DFT results

## CuPt<sub>2</sub>Mn (#123)
r2SCAN results
largest atomic magnetic moment: 3.99 μB
saturation magnetisation μ_0M_s: 0.00 T
magnitude of the spin polarisation of the Fermi-level density of states: 0.0 %
energy of the lowest non-ferromagnetic order relative to the ferromagnetic state: -186 meV per magnetic atom

## LiCu3O3 (P4/nmm)
r2SCAN results
largest atomic magnetic moment: 0.52 μB
saturation magnetisation μ_0M_s: 0.00 T
magnitude of the spin polarisation of the Fermi-level density of states: 0.0 %
energy of the lowest non-ferromagnetic order relative to the ferromagnetic state: -78 meV per magnetic atom

## Ni<sub>2</sub>V<sub>7</sub>Sb<sub>8</sub> (#8)
r2SCAN results
largest atomic magnetic moment: 2.18 μB
saturation magnetisation μ_0M_s: 0.08 T
magnitude of the spin polarisation of the Fermi-level density of states: 14 %
energy of the lowest non-ferromagnetic order relative to the ferromagnetic state: -84 meV per magnetic atom

## VNbLaBaO<sub>6</sub> (#12)
r2SCAN results
largest atomic magnetic moment: 1.85 μB
saturation magnetisation μ_0M_s: 0.00 T
energy of the lowest non-ferromagnetic order relative to the ferromagnetic state: -92 meV per magnetic atom